Computed values

We ran DFT-PBE on a (10-10) film of VP (about 8 Å thick, with As for the outermost P) (remark: doubtful) and found that its magnetic moment per atom is 0.2 μ_B/atom.
When monoclinic SnPtS4 (space group C2/m) is calculated with PET-MAD-S 1.6+D3(BJ) (machine-learned potential), the E_f is -0.6 eV atom⁻¹.
We ran DFT (LDA) on a slab model of the (0001) surface of Mg3Au (about 8 Å thick) and found that its average DOS within approximately ±0.2 eV of the Fermi level is 0.386 states/eV per atom.
We ran DFT-PBE on orthorhombic Al3P2As (space group Pmn21) and found that its E_f is -0.6 eV atom⁻¹.
When α-quartz SiO2 (space group P3121) is calculated with MACE-MPA-0 (machine-learned potential), the E_f is -3.0 eV atom⁻¹. In experiments on SiO2 (P3121), the formation enthalpy is -910.86 kJ/mol (trigonal, 298 K).
We ran DFT-PBEsol on the (010) facet of monoclinic TiGeSi (space group C2/c) (16.7 Å film) and found that its average nearest-neighbour interatomic distance is 2.552 Å, its slab thickness between the outermost nuclei is 15.84 Å and its shortest interatomic distance is 2.516 Å.
When the (100) facet of tetragonal CeCu2Ge2 (space group I4/mmm) (4.2 Å film) is calculated with DFT-PBE, the average DOS within approximately ±0.2 eV of the Fermi level is 1.518 states/eV per atom, the near-EF spin polarization is 75.74 % and the largest atomic spin magnetic moment is 0.868 μ_B.
When a Ga_Si center (6-fold site) in monoclinic HfTiCSi (space group Pm) (1 in 8) is calculated with DFT-PBEsol, the average DOS within approximately ±0.4 eV of the Fermi level is 0.422 states/eV per atom.
We ran DFT-PBEsol on the (001) facet of B20 NiSi (6.8 Å film) and found that its average DOS within approximately ±0.2 eV of the Fermi level is 0.383 states/eV per atom.
When tetragonal HfZrN2 (space group P4/mmm) is calculated with DFT-PBE, the average DOS within approximately ±0.2 eV of the Fermi level is 0.312 states/eV per atom and the Fermi velocity averaged over the Fermi surface is 10.16 10⁵ m/s.
When Pb substituting for In (site 2 of 3) in In3GaP2As2 (space group P1) (1 in 12) is calculated with DFT-PBE, the lattice parameter along the a axis is 4.231 Å, the b is 7.331 Å, the c is 7.352 Å, the avg. dopant–NN distance (4 neighbors) is 2.736 Å and the lattice volume change on a per-atom basis is 1.395 %.
When a two-dimensional structure of GeAsSe is calculated with DFT-PBEsol, the lattice parameter along the a axis is 5.032 Å, the b is 10.18 Å and the z_max − z_min of the atomic positions is 3.405 Å.